Simulation summary

Ga replacing Si at the interface between Si(001) and SiO2, dimer interface model, impurity sheet density 0.42×10¹⁴ cm⁻² / r2SCAN (remark: a nearly equal site gives another shift; includes band bending; an idealized interface; this method failed its lab check) / potential step from the dopant (rise of SiO2's bands against Si's) 0.28 eV
interstitial Na at the SiO2/Si(001) interface, rough model, impurity sheet density 0.42×10¹⁴ cm⁻² / r2SCAN (remark: includes band bending; an idealized interface; this method failed its lab check) / potential step from the dopant (rise of SiO2's bands against Si's) -0.65 eV
P in place of Si at the interface of SiO2 on Si(001), abrupt model, 0.84×10¹⁴ per cm² / r2SCAN (remark: includes band bending; an idealized interface; this method failed its lab check) / potential step from the dopant (rise of SiO2's bands against Si's) -0.43 eV